Computed values

MgZnCd2O4 [No. 36]; r2SCAN+rVV10 (remark: doubtful: it includes the strain energy of another functional's geometry); energy of mixing from MgZn3O4 and MgCd3O4 in the Cmc21 structure: 5.619 meV/atom